{"compound": "Ru2Ir", "space_group": "P-3m1", "method": "DFT (PBE)", "energy of formation [eV/atom]": 0.02}
{"compound": "Zn₃S₂Te", "space_group": "#119", "system": "biaxial ε∥ = -1.5%, (001) plane", "method": "DFT (PBE)", "strain normal to the (001) plane [%]": 1.704}
{"compound": "Ti₃SrBa₂O₉", "space_group": "#99", "system": "biaxial ε∥ = -0.8%, (001) plane", "method": "rigid-ion Morse (force field)", "remark": "doubtful", "volume [Å³/atom]": 12.5}
{"compound": "Cr₂Nb₂CN", "space_group": "#99", "system": "uniaxial strain ε = -1.5% along [100]", "method": "r2SCAN meta-GGA", "density of states within about 0.2 eV of the Fermi level [states/eV per atom]": 0.388, "energy relative to the unstrained cell [meV/atom]": 3.624, "uniaxial stress, positive in tension [GPa]": -7.023}